At the Boltzmann equation in PET-MAD, on a structure that the potential relaxed and DFT didn't level, CuBe2GaSe4 (space group I-4, no. 82) (temperature: 300) shows a mean phonon thermal conductivity κ_ph at 300 K from the Peierls-Boltzmann equation with a learned interatomic potential of 12.41 W/m-K, a BTE-calculated κ_latt in the direction of easiest heat flow at 300 K (ML interatomic potential) of 12.95 W/m-K, a lattice contribution to the thermal conductivity at 300 K, minimized over direction (Boltzmann equation, ML interatomic potential) of 11.33 W/m-K, a κ_L,max/κ_L,min at 300 K (MLIP, BTE) of 1.14, an average lattice thermal conductivity without isotope scattering at 300 K from the Boltzmann transport equation with a machine-learned interatomic potential of 12.69 W/m-K and a MLIP-BTE average phonon linewidth normalized by frequency at 300 K of 0.93 %.
According to Boltzmann equation in PET-MAD, on a structure that the potential relaxed and DFT didn't, ZnGa2GeN4 (space group I-42m, no. 121) (temperature: 300) has a mean phonon thermal conductivity κ_ph at 300 K from the Peierls-Boltzmann equation with a learned interatomic potential of 90.76 W/m-K, a BTE-calculated κ_latt in the direction of easiest heat flow at 300 K (ML interatomic potential) of 92.06 W/m-K, a lattice contribution to the thermal conductivity at 300 K, minimized over direction (Boltzmann equation, ML interatomic potential) of 90.11 W/m-K, a κ_L,max/κ_L,min at 300 K (MLIP, BTE) of 1.02, an average lattice thermal conductivity without isotope scattering at 300 K from the Boltzmann transport equation with a machine-learned interatomic potential of 101.56 W/m-K and a MLIP-BTE average phonon linewidth normalized by frequency at 300 K of 0.39 %.
According to Boltzmann equation in PET-MAD, on a structure that the potential relaxed and DFT didn't, Sr2AuAs (space group Fm-3m, no. 225) (temperature: 300) has a mean phonon thermal conductivity κ_ph at 300 K from the Peierls-Boltzmann equation with a learned interatomic potential of 1.13 W/m-K, a BTE-calculated κ_latt in the direction of easiest heat flow at 300 K (ML interatomic potential) of 1.13 W/m-K, a lattice contribution to the thermal conductivity at 300 K, minimized over direction (Boltzmann equation, ML interatomic potential) of 1.13 W/m-K, a κ_L,max/κ_L,min at 300 K (MLIP, BTE) of 1.00, an average lattice thermal conductivity without isotope scattering at 300 K from the Boltzmann transport equation with a machine-learned interatomic potential of 1.13 W/m-K and a MLIP-BTE average phonon linewidth normalized by frequency at 300 K of 5.69 %.
According to Boltzmann equation in PET-MAD, on a structure that the potential relaxed and DFT didn't, La4In2O9 (space group P2_1/c, no. 14) (temperature: 300) has a mean phonon thermal conductivity κ_ph at 300 K from the Peierls-Boltzmann equation with a learned interatomic potential of 0.91 W/m-K, a BTE-calculated κ_latt in the direction of easiest heat flow at 300 K (ML interatomic potential) of 0.98 W/m-K, a lattice contribution to the thermal conductivity at 300 K, minimized over direction (Boltzmann equation, ML interatomic potential) of 0.87 W/m-K, a κ_L,max/κ_L,min at 300 K (MLIP, BTE) of 1.12, an average lattice thermal conductivity without isotope scattering at 300 K from the Boltzmann transport equation with a machine-learned interatomic potential of 0.91 W/m-K and a MLIP-BTE average phonon linewidth normalized by frequency at 300 K of 6.11 %.
At the Boltzmann equation in PET-MAD, on a structure that the potential relaxed and DFT didn't level, NaSi3As (space group R3m, no. 160) (temperature: 300) shows a mean phonon thermal conductivity κ_ph at 300 K from the Peierls-Boltzmann equation with a learned interatomic potential of 5.67 W/m-K, a BTE-calculated κ_latt in the direction of easiest heat flow at 300 K (ML interatomic potential) of 8.18 W/m-K, a lattice contribution to the thermal conductivity at 300 K, minimized over direction (Boltzmann equation, ML interatomic potential) of 0.66 W/m-K, a κ_L,max/κ_L,min at 300 K (MLIP, BTE) of 12.38, an average lattice thermal conductivity without isotope scattering at 300 K from the Boltzmann transport equation with a machine-learned interatomic potential of 5.71 W/m-K and a MLIP-BTE average phonon linewidth normalized by frequency at 300 K of 1.42 %.
At the Boltzmann equation in PET-MAD, on a structure that the potential relaxed and DFT didn't level, CsInTeBrClO3 (space group P-1, no. 2) (temperature: 300) shows a mean phonon thermal conductivity κ_ph at 300 K from the Peierls-Boltzmann equation with a learned interatomic potential of 0.58 W/m-K, a BTE-calculated κ_latt in the direction of easiest heat flow at 300 K (ML interatomic potential) of 0.83 W/m-K, a lattice contribution to the thermal conductivity at 300 K, minimized over direction (Boltzmann equation, ML interatomic potential) of 0.37 W/m-K, a κ_L,max/κ_L,min at 300 K (MLIP, BTE) of 2.25, an average lattice thermal conductivity without isotope scattering at 300 K from the Boltzmann transport equation with a machine-learned interatomic potential of 0.58 W/m-K and a MLIP-BTE average phonon linewidth normalized by frequency at 300 K of 5.75 %.
At the Boltzmann equation in PET-MAD, on a structure that the potential relaxed and DFT didn't level, MgAlBO4 (space group Pnma, no. 62) (temperature: 300) shows a mean phonon thermal conductivity κ_ph at 300 K from the Peierls-Boltzmann equation with a learned interatomic potential of 18.18 W/m-K, a BTE-calculated κ_latt in the direction of easiest heat flow at 300 K (ML interatomic potential) of 21.83 W/m-K, a lattice contribution to the thermal conductivity at 300 K, minimized over direction (Boltzmann equation, ML interatomic potential) of 11.68 W/m-K, a κ_L,max/κ_L,min at 300 K (MLIP, BTE) of 1.87, an average lattice thermal conductivity without isotope scattering at 300 K from the Boltzmann transport equation with a machine-learned interatomic potential of 18.52 W/m-K and a MLIP-BTE average phonon linewidth normalized by frequency at 300 K of 0.99 %.
At the Boltzmann equation in PET-MAD, on a structure that the potential relaxed and DFT didn't level, AgCuCdGeTe4 (space group I-4, no. 82) (temperature: 300) shows a mean phonon thermal conductivity κ_ph at 300 K from the Peierls-Boltzmann equation with a learned interatomic potential of 2.44 W/m-K, a BTE-calculated κ_latt in the direction of easiest heat flow at 300 K (ML interatomic potential) of 2.57 W/m-K, a lattice contribution to the thermal conductivity at 300 K, minimized over direction (Boltzmann equation, ML interatomic potential) of 2.18 W/m-K, a κ_L,max/κ_L,min at 300 K (MLIP, BTE) of 1.18, an average lattice thermal conductivity without isotope scattering at 300 K from the Boltzmann transport equation with a machine-learned interatomic potential of 2.46 W/m-K and a MLIP-BTE average phonon linewidth normalized by frequency at 300 K of 2.54 %.
At the Boltzmann equation in PET-MAD, on a structure that the potential relaxed and DFT didn't level, CdZnSi2P4 (space group I-4) (temperature: 300) shows a mean phonon thermal conductivity κ_ph at 300 K from the Peierls-Boltzmann equation with a learned interatomic potential of 12.81 W/m-K, a BTE-calculated κ_latt in the direction of easiest heat flow at 300 K (ML interatomic potential) of 13.18 W/m-K, a lattice contribution to the thermal conductivity at 300 K, minimized over direction (Boltzmann equation, ML interatomic potential) of 12.07 W/m-K, a κ_L,max/κ_L,min at 300 K (MLIP, BTE) of 1.09, an average lattice thermal conductivity without isotope scattering at 300 K from the Boltzmann transport equation with a machine-learned interatomic potential of 13.32 W/m-K and a MLIP-BTE average phonon linewidth normalized by frequency at 300 K of 0.80 %.
According to Boltzmann equation in PET-MAD, on a structure that the potential relaxed and DFT didn't, Ca3Sc2Ge3O12 (space group Ia-3d, no. 230) (temperature: 300) has a mean phonon thermal conductivity κ_ph at 300 K from the Peierls-Boltzmann equation with a learned interatomic potential of 5.45 W/m-K, a BTE-calculated κ_latt in the direction of easiest heat flow at 300 K (ML interatomic potential) of 5.45 W/m-K, a lattice contribution to the thermal conductivity at 300 K, minimized over direction (Boltzmann equation, ML interatomic potential) of 5.45 W/m-K, a κ_L,max/κ_L,min at 300 K (MLIP, BTE) of 1.00, an average lattice thermal conductivity without isotope scattering at 300 K from the Boltzmann transport equation with a machine-learned interatomic potential of 5.49 W/m-K and a MLIP-BTE average phonon linewidth normalized by frequency at 300 K of 1.44 %.
At the Boltzmann equation in PET-MAD, on a structure that the potential relaxed and DFT didn't level, YAlTeO6 (space group P312, no. 149) (temperature: 300) shows a mean phonon thermal conductivity κ_ph at 300 K from the Peierls-Boltzmann equation with a learned interatomic potential of 12.73 W/m-K, a BTE-calculated κ_latt in the direction of easiest heat flow at 300 K (ML interatomic potential) of 13.49 W/m-K, a lattice contribution to the thermal conductivity at 300 K, minimized over direction (Boltzmann equation, ML interatomic potential) of 11.21 W/m-K, a κ_L,max/κ_L,min at 300 K (MLIP, BTE) of 1.20, an average lattice thermal conductivity without isotope scattering at 300 K from the Boltzmann transport equation with a machine-learned interatomic potential of 12.87 W/m-K and a MLIP-BTE average phonon linewidth normalized by frequency at 300 K of 0.88 %.
At the Boltzmann equation in PET-OMat, on a structure that the potential relaxed and DFT didn't level, CuHgO2 (space group I4_1/a, no. 88) (temperature: 300) shows a mean phonon thermal conductivity κ_ph at 300 K from the Peierls-Boltzmann equation with a learned interatomic potential of 3.88 W/m-K, a BTE-calculated κ_latt in the direction of easiest heat flow at 300 K (ML interatomic potential) of 4.11 W/m-K, a lattice contribution to the thermal conductivity at 300 K, minimized over direction (Boltzmann equation, ML interatomic potential) of 3.43 W/m-K, a κ_L,max/κ_L,min at 300 K (MLIP, BTE) of 1.20, an average lattice thermal conductivity without isotope scattering at 300 K from the Boltzmann transport equation with a machine-learned interatomic potential of 3.92 W/m-K and a MLIP-BTE average phonon linewidth normalized by frequency at 300 K of 2.00 %.